Computed values

ordered CdS₀.₅Se₀.₅ (P3m1)
functional: GGA-PBEsol
calculated E_g (direct): 0.667 eV

Ba2ZrPbO6 (P4/mmm)
functional: SevenNet-0 (machine-learned potential)
G_H: 71.62 GPa
VRH-averaged elastic modulus E: 179.1 GPa
elastic stiffness constant C11: 232.9 GPa
elastic stiffness constant C12: 61.93 GPa
elastic stiffness constant C13: 63.73 GPa
elastic stiffness constant C33: 233.1 GPa

SnZrBa₂O₆ (P4/mmm), P4/mmm chemical order, 67% hetero-pairs
functional: BLYP
V/N: 16 Å^3/atom

WVS4 (P-6m2), +3% biaxial strain in the (10-10) plane
functional: PBE+D3(BJ)
V/N: 18 Å^3/atom